DFT results

crystal	symmetry	case	theory	density of states N(E) averaged over approximately EF ± 0.2 eV [states/eV per atom]
(001)-oriented rock-salt niobium monocarbide surface	-	13.4 Å film	r2SCAN	0.326
Pd2Si	P-62m	-	r2SCAN	0.189
(110)-oriented B2 nickel monoaluminide surface	Pm-3m, cubic	10.2 Å film	r2SCAN	0.497
(100)-oriented FeB-type hafnium monosilicide surface	-	10.4 Å film	PW91	0.506